Computed values

According to PBEsol, the (010) surface of In3PAsSb (Imm2) (4.4 Å film) has a mean distance to the nearest neighbour of 2.584 Å, a distance between the film's outermost nuclei of 4.039 Å and a shortest distance between two atoms of 2.476 Å.
According to PET-OMat-S (machine-learned potential), the (010) surface of Co4HfZrSi4 (C2/m) (7.4 Å film) has a surface energy of 2.43 J/m2.